* SrPd4O8 (strontium palladium oxide) (space group R-3m), -1.5% biaxial strain parallel to (0001): GGA-PBEsol calculated E_gap 0.0 eV
* Al2Ti2O7 (aluminum titanium oxide) (space group Fd-3m): N12 calculated E_gap 0.5 eV
* MgTa3Fe8 (space group R3m): GGA-PBEsol calculated E_gap 0.0 eV
* RaSb2O6 (space group P-31m), -1.5% biaxial strain parallel to (0001): SCAN0 calculated E_gap 5.9 eV
* intermetallic Ti2Ru3Ni2Al3 (space group P4mm): MN15-L calculated E_gap 0.0 eV
* CsRb2ReO4 (cesium rubidium rhenium oxide) (space group I-4): r²SCAN calculated E_gap 2.4 eV
* AgSeO3 (space group P21/m), keeping the AgTeO3 lattice: EV93 calculated E_gap 0.6 eV
* Be3CdHg3S7 (beryllium cadmium mercury sulfide) (space group R3m), uniaxial strain ∥ [0001]: -1%: r²SCAN calculated E_gap 0.7 eV
* EuNi4Sb2 (europium nickel antimonide) (space group R-3m): HSE calculated E_gap 0.0 eV
* Zr5PbSe8 (zirconium lead selenide) (space group C2/m): r2SCAN+rVV10 calculated E_gap 0.0 eV
* moissanite-6H (carborundum), relaxed from P63mc: WC calculated E_gap 1.9 eV; vs experimental value: band gap 2.9 eV (6H)
* KCO2H (space group Cmcm), +2% biaxial strain in (100), no Poisson relaxation: r2SCANh calculated E_gap 5.8 eV
* C8H7BrO2 (space group P-1), under 8 GPa pressure: HSE06+D3(BJ) (remark: doubtful: the cell isn't fully relaxed) calculated E_gap 2.9 eV
* intermetallic BaMn2Al2 (space group I4/mmm), keeping the BaMn2Sn2 lattice: HSE12 calculated E_gap 0.0 eV
* Ir7In (space group Fm-3m), on the lattice of Pt7In: HSE calculated E_gap 0.0 eV
* NaScS2 (sodium scandium sulfide) (space group R-3m), uniaxial ε_[11-20] = +3%, ε_⊥ = 0: optPBE-vdW calculated E_gap 1.7 eV
* Sn2BiNbO6 (tin bismuth niobium oxide) (space group R3): HSE calculated E_gap 2.6 eV
* MgIn2SeSTe2 (space group Cm): PBE0+SOC calculated E_gap 1.9 eV
* HfRhGe (hafnium rhodium germanide) (space group Pnma): HSE calculated E_gap 0.0 eV
* intermetallic Ti3IrCo2 (space group P-3m1), uniaxial strain ∥ [1-100]: +2%: GGA-PBEsol calculated E_gap 0.0 eV
* Si2S3 (space group R-3), keeping the Ge2S3 lattice: HSE calculated E_gap 1.0 eV
* MnPdSeS3 (space group Cm), -0.8% uniaxial strain along [010]: M06-SX calculated E_gap 0.0 eV
* Pd4B (space group R-3m): WC calculated E_gap 0.0 eV
* magnesium titanium trioxide (space group R-3c): GGA-PBEsol calculated E_gap 2.4 eV; vs experimental value: MgTiO3 (R-3): band gap 3.7 eV (298 K)